Computed values

## ScAlN2 in Pna21, at 9 GPa
GLLB-SC results
calculated band gap: 3.49 eV

## Cd5SSe4 in R3m, +1% biaxial strain in the (001) plane
DFT-PBEsol results
calculated band gap: 0.51 eV